Computed values

We ran harmonic transition-state theory on RPBE//rev-vdW-DF2 on the reaction H2* → 2 H* on Ru(0001) precovered with 6.9 Cl per nm² (1.02 nm² cell) (remark: any barrier to entering the layer is left out) and found that its base-10 logarithm of the reaction probability per incident gas molecule at 300 °C, if not blocked by the layer is -5.3.